Q: What does HSE06, as a correction to r²SCAN+rVV10 give for NbTl2OF5(100) surface (I4mm, no. 107) (remark: the crystal distorts in a learned potential)?
A: The ionisation energy (IE) of the most stable crystal face calculated with HSE06 is 8.53 eV and the EA (HSE06) is 2.88 eV.

Q: What does HSE06, as a correction to r²SCAN+rVV10 give for InNaS2(10-14) surface (R-3m, no. 166)?
A: The ionisation energy (IE) of the most stable crystal face calculated with HSE06 is 6.03 eV and the EA (HSE06) is 3.15 eV.

Q: What does HSE06, as a correction to r²SCAN+rVV10 give for InCdAgS3(010) surface (Cc, no. 9)?
A: The ionisation energy (IE) of the most stable crystal face calculated with HSE06 is 6.42 eV and the EA (HSE06) is 4.66 eV.

Task: estimate the HSE06, as a correction to r²SCAN+rVV10 result for ZnLi2SiS4(010) surface (Pc, no. 7).
Answer: ionisation energy (IE) of the most stable crystal face calculated with HSE06 7.02 eV and EA (HSE06) 2.34 eV

Task: estimate the HSE06, as a correction to r²SCAN+rVV10 result for CdLi2GeS4(010) surface (Pmn2_1, no. 31).
Answer: ionisation energy (IE) of the most stable crystal face calculated with HSE06 6.68 eV and EA (HSE06) 3.05 eV

Q: What does HSE06, as a correction to r²SCAN+rVV10 give for BiSbTe2S(0001) surface (R3m, no. 160) (remark: from the mean of two unlike faces)?
A: The ionisation energy (IE) of the most stable crystal face calculated with HSE06 is 4.64 eV and the EA (HSE06) is 4.26 eV.

Q: What does HSE06, as a correction to r²SCAN+rVV10 give for the (112) surface of Ir4Ge5 (P-4c2)?
A: The ionisation energy (IE) of the most stable crystal face calculated with HSE06 is 4.45 eV and the EA (HSE06) is 4.01 eV.

Task: estimate the HSE06, as a correction to r²SCAN+rVV10 result for ordered CdTe0.75Se0.25(010) surface (Pmm2, no. 25).
Answer: ionisation energy (IE) of the most stable crystal face calculated with HSE06 5.69 eV and EA (HSE06) 4.21 eV

Q: What does HSE06, as a correction to r²SCAN+rVV10 give for AlCdAgTe3(010) surface (Cc, no. 9)?
A: The ionisation energy (IE) of the most stable crystal face calculated with HSE06 is 5.48 eV and the EA (HSE06) is 3.65 eV.

Task: estimate the HSE06, as a correction to r²SCAN+rVV10 result for β-Mg2Si(111) surface.
Answer: ionisation energy (IE) of the most stable crystal face calculated with HSE06 3.34 eV and EA (HSE06) 2.79 eV

Task: estimate the HSE06, as a correction to r²SCAN+rVV10 result for ZnAs(001) surface (Pbca, no. 61) (remark: about 0.4 eV less on a face of like energy).
Answer: ionisation energy (IE) of the most stable crystal face calculated with HSE06 4.81 eV and EA (HSE06) 3.90 eV

Q: What does HSE06, as a correction to r²SCAN+rVV10 give for ordered BeTe0.5Se0.5(110) surface (I-42d, no. 122)?
A: The ionisation energy (IE) of the most stable crystal face calculated with HSE06 is 5.93 eV and the EA (HSE06) is 3.11 eV.

Q: What does HSE06, as a correction to r²SCAN+rVV10 give for BiHoSe3(001) surface (Pnma, no. 62) (remark: 4f levels left out)?
A: The ionisation energy (IE) of the most stable crystal face calculated with HSE06 is 6.02 eV and the EA (HSE06) is 4.39 eV.

Q: What does HSE06, as a correction to r²SCAN+rVV10 give for the (010) surface of Ba2YInSe5 (Cmc21)?
A: The ionisation energy (IE) of the most stable crystal face calculated with HSE06 is 6.30 eV and the EA (HSE06) is 4.26 eV.

Q: What does HSE06, as a correction to r²SCAN give for ordered Ga0.5Al0.5N(100) surface (Pna2_1, no. 33)?
A: The ionisation energy (IE) of the most stable crystal face calculated with HSE06 is 6.61 eV and the EA (HSE06) is 2.21 eV.

Task: estimate the HSE06, as a correction to r²SCAN+rVV10 result for the (110) surface of Ga2SiS (I-42d).
Answer: ionisation energy (IE) of the most stable crystal face calculated with HSE06 5.61 eV and EA (HSE06) 3.50 eV

Q: What does HSE06, as a correction to r²SCAN+rVV10 give for the (001) surface of YSbSe3 (Pnma)?
A: The ionisation energy (IE) of the most stable crystal face calculated with HSE06 is 5.72 eV and the EA (HSE06) is 4.42 eV.

Q: What does HSE06, as a correction to r²SCAN+rVV10 give for GaCd2CuTe4(110) surface (I-42m, no. 121)?
A: The ionisation energy (IE) of the most stable crystal face calculated with HSE06 is 5.41 eV and the EA (HSE06) is 3.90 eV.

Task: estimate the HSE06, as a correction to r²SCAN+rVV10 result for the (001) surface of Cu2MgGeSe4 (I-42m).
Answer: ionisation energy (IE) of the most stable crystal face calculated with HSE06 5.41 eV and EA (HSE06) 3.97 eV

Q: What does HSE06, as a correction to r²SCAN+rVV10 give for ordered Cd0.2Zn0.8O(312) surface (I-4, no. 82)?
A: The ionisation energy (IE) of the most stable crystal face calculated with HSE06 is 6.77 eV and the EA (HSE06) is 4.76 eV.

Task: estimate the HSE06, as a correction to r²SCAN+rVV10 result for Sr3GeS4(11-20) surface (R3m, no. 160) (remark: a learned potential puts a cut that couldn't be used 0.11 J/m² lower).
Answer: ionisation energy (IE) of the most stable crystal face calculated with HSE06 3.32 eV and EA (HSE06) 1.41 eV

Task: estimate the HSE06, as a correction to r²SCAN+rVV10 result for the (010) surface of Tl2TeS3 (Pnma).
Answer: ionisation energy (IE) of the most stable crystal face calculated with HSE06 4.87 eV and EA (HSE06) 3.16 eV

Task: estimate the HSE06, as a correction to r²SCAN+rVV10 result for Sn2Hg3Ag4Se9(10-1) surface (P1, no. 1).
Answer: ionisation energy (IE) of the most stable crystal face calculated with HSE06 5.57 eV and EA (HSE06) 4.71 eV

Q: What does HSE06, as a correction to r²SCAN+rVV10 give for TlGe3SbTe5(11-20) surface (R3m, no. 160) (remark: a learned potential puts a cut that couldn't be used 0.15 J/m² lower)?
A: The ionisation energy (IE) of the most stable crystal face calculated with HSE06 is 4.60 eV and the EA (HSE06) is 4.02 eV.

Q: What does HSE06, as a correction to r²SCAN give for ordered Sr0.25Ca0.75O(01-18) surface (R-3m, no. 166)?
A: The ionisation energy (IE) of the most stable crystal face calculated with HSE06 is 4.81 eV and the EA (HSE06) is -0.23 eV.

Task: estimate the HSE06, as a correction to r²SCAN+rVV10 result for HfNa2S3(10-1) surface (C2/m, no. 12).
Answer: ionisation energy (IE) of the most stable crystal face calculated with HSE06 5.89 eV and EA (HSE06) 2.93 eV

Q: What does HSE06, as a correction to r²SCAN+rVV10 give for SnAg2Te2S(100) surface (Cmc2_1, no. 36)?
A: The ionisation energy (IE) of the most stable crystal face calculated with HSE06 is 5.21 eV and the EA (HSE06) is 4.50 eV.